Calculated properties

## tetragonal Cu12Al3Ge (P4/mmm, tetragonal)
DFT (r2SCAN) results
bulk modulus B0: 150 GPa

## monoclinic BiCoO(PO4) (P2_1/c, monoclinic)
r2SCAN+U results
bulk modulus B0: 89 GPa